Calculations on TaSi5C5Sn in Cm with DFT (PBEsol) yield a volume of 12.7 A^3/atom.
With GFN1-xTB (tight binding), we obtain for MoNbS3Se in P3m1 (at 4.5 GPa) a volume of 16.2 A^3/atom.
Calculations on SnSi2O6 in C2 (+0.8% biaxial strain in the (001) plane) with PBE0@PBE yield a calculated lowest direct band-gap energy E_dir of 6.202 eV.
Calculations on In2S3 (indium sulfide) in R-3c with DFT (PBE) yield a softest optical mode frequency at q = 0 (negative if unstable) of 58.36 1/cm.
Calculations on CuSn3O4 (copper tin oxide) in P4mm (+3% biaxial strain in the (001) plane) with rev-vdW-DF2 yield a volume of 17.2 A^3/atom.
Calculations on MgZnO2 (magnesium zinc oxide) in P-4m2 with DFT (PBEsol) yield a bulk modulus B0 of 133 GPa.
With DFT (PBE), we obtain for CaZnO2 (calcium zinc oxide) in P3m1 (+2% biaxial strain in the (0001) plane, other dimensions held) a calculated VBM–CBM gap of 2.28 eV.
Calculations on Na2CoGaO4 (sodium cobalt gallium oxide) in C2/m (+2.4% uniaxial strain along [010]) with DFT (PBEsol) yield a volume of 9.9 A^3/atom.
Calculations on AgAuO (silver gold oxide) in Cmme with DFT (PBE) yield an electron effective mass m* of 0.43 m_0.
Calculations on 8H-SiC (+0.8% biaxial strain in the (0001) plane) with PBE+D3 yield a calculated VBM–CBM gap of 1.73 eV. In experiments on unstrained SiC (8H, P63mc), the band gap is 2.86 eV (indirect, exciton gap).
With DFT (PBEsol), we obtain for intermetallic Ru2Co3Ni3 in P4mm a density ρ of 10.39 g/cm³, an average nearest-neighbor distance of 2.488 Å, a lattice parameter a of 3.539 Å, a cell parameter along the c axis of 7.082 Å and an average distance from the Ru site to its 12 nearest neighbors of 2.503 Å.
With DFT (LDA), we obtain for a two-dimensional (2D) nanosheet of BiAgPCl a softest optical mode frequency at q = 0 (negative if unstable) of 47.81 1/cm.
Calculations on LaLuF6 (lanthanum lutetium fluoride) in P2/m with DFT (PBE) yield a calculated lowest direct band-gap energy E_dir of 6.902 eV.
Calculations on Nb4C3Si MAX phase (+2.4% shear strain between [0001] and [1-100]) with DFT (PBEsol) yield an average nearest-neighbor distance of 2.235 Å, a minimum first-shell distance around C of 2.148 Å and a d_max from C to its first coordination shell of 2.267 Å.
With PBE0, we obtain for CdHgSe2 (cadmium mercury selenide) in P-4m2 a calculated VBM–CBM gap of 1.03 eV.
With DFT (PBEsol), we obtain for GaCr2C MAX phase (+3% uniaxial strain along [1-100], other dimensions held) an average nearest-neighbor distance of 2.124 Å, a minimum first-shell distance around C of 1.952 Å and a d_max from C to its first coordination shell of 1.977 Å.